Within G0W0 with spin-orbit coupling, wurtzite-stannite Ag2ZnGeS4 is found to have a computed band gap of 2.03 eV. In the lab, Ag2ZnGeS4 (tetragonal, I-42m) shows a band gap of 2.5 eV.
Ca<sub>2</sub>(O<sub>2</sub>)F<sub>2</sub> [C2/m] was studied in HSE06 hybrid DFT, where its computed band gap equals 5.81 eV.
Within HSE06 hybrid DFT, CdAlAsSe [Pca2<sub>1</sub>] is found to have a computed band gap of 2.06 eV.
Within HSE06 hybrid DFT, Sr<sub>4</sub>CaCl<sub>10</sub> [R-3m] is found to have a computed band gap of 6.48 eV.
Ho<sub>8</sub>CoCu<sub>8</sub>Pb<sub>7</sub> [Fmm2] was studied in r2SCAN meta-GGA (remark: 4f levels left out), where its computed band gap equals 0.00 eV.
Cu<sub>3</sub>VTe<sub>2</sub>Se<sub>2</sub> [Cmm2] was studied in HSE06 hybrid DFT, where its computed band gap equals 1.25 eV.
Zr<sub>5</sub>Sn<sub>3</sub>O [P6<sub>3</sub>/mcm] was studied in r2SCAN meta-GGA, where its computed band gap equals 0.00 eV.
Within DD-RSH-CAM with spin-orbit coupling, KAgSe [P4/nmm] is found to have a computed band gap of 1.96 eV.